At the r²SCAN level, the (101) surface of Ag2Cu3 (P4/nmm) (11.3 Å film) shows a density of states within about 0.2 eV of the Fermi energy of 0.261 states/eV per atom. At the sX-LDA level, Zn$_{\mathrm{Ge}}$ in Al$_{3}$PdZr$_{3}$Ge$_{2}$ (P31m, #157) (substituted fraction x = 1/6) shows a density of states within about 0.4 eV of the Fermi energy of 0.550 states/eV per atom. At the PBEsol level, Mo$_{3}$N$_{2}$ (R$\bar{3}$m, #166) shows a C33 of 698.2 GPa, a C44 of 143.4 GPa, a Poisson's ratio ν$_{H}$ in the Hill approximation of 0.300, a longitudinal wave speed c$_{L}$ in a polycrystal of 7.671 km s⁻¹, a transverse wave speed c$_{T}$ in a polycrystalline solid of 4.101 km s⁻¹ and a Θ$_{D}$ (elastic) of 613.0 K. According to HSE06, Ca2Ru2O7 (I41/amd) has a density of states within about 0.4 eV of the Fermi energy of 0.427 states/eV per atom. At the HSE06 level, CsKPdH6 (F-43m) shows an E$_{f}$ of -0.26 eV per atom. At the r²SCAN level, a neutral Ti-on-Nb antisite in Ba3Nb2TiO9 (P-3m1) (30-atom cell, from the pure elements) shows a formation enthalpy of -1.50 eV. According to MGGAC, PdBi$_{2}$ (Fm$\bar{3}$m, #225) has a density of states within about 0.2 eV of the Fermi energy of 0.355 states/eV per atom and an avg. Fermi velocity v$_{F}$ of 8.123 10⁵ m/s. According to HSE06, the (10-10) surface of BaGa5 (P6/mmm) (7.9 Å film) (remark: doubtful: it includes the strain energy of another functional's geometry) has a surface formation energy of 0.54 J/m². According to HSE06, a (1 1 0)-oriented surface of Ag$_{5}$ScY$_{4}$ (P4/mmm, #123) (9.9 Å slab) has a density of states within about 0.2 eV of the Fermi energy of 0.780 states/eV per atom. At the OFR2 level, Va$_{\mathrm{Si}}^{0}$ (next to 2 Si, 2 Ti, 4 V and 3 Zr) in ordered Zr$_{1.5}$Ti$_{1.5}$V$_{2}$Si$_{3}$ (Amm2, #38) (supercell size: 32 atoms) (remark: doubtful: the average over energy may be far from the value at the Fermi level itself, and can even change the other way) shows a density of states within about 0.4 eV of the Fermi energy of 0.720 states/eV per atom. According to AM05, the (100) surface of MoFePtNi (I-4m2) (7.2 Å film) has an electron work function of 4.36 eV. According to HSE06, a (0001)-oriented surface of In$_{3}$Rh$_{2}$ (P$\bar{3}$m1, #164) (5.5 Å slab) has an electron work function of 4.36 eV. At the rVV10 level, Ta$_{\mathrm{W}}^{0}$ (next to 1 S and 5 Se) in W$_{3}$TaS$_{3}$Se$_{5}$ (Cm, #8) (supercell size: 24 atoms) shows a density of states within about 0.4 eV of the Fermi energy of 0.471 states/eV per atom. At the v2-sregTM level, MoTa$_{4}$S$_{3}$Se$_{7}$ (R3m, #160) shows a density of states within about 0.4 eV of the Fermi energy of 0.539 states/eV per atom. According to r²SCAN, ScYCS (P6$_{3}$mc, #186) has a volume of 17.3 A^3/atom. At the PBEsol level, Al4Ti3C6 (R-3m) shows a C33 of 380.8 GPa, a C44 of 129.0 GPa and a Poisson's ratio ν$_{H}$ in the Hill approximation of 0.242.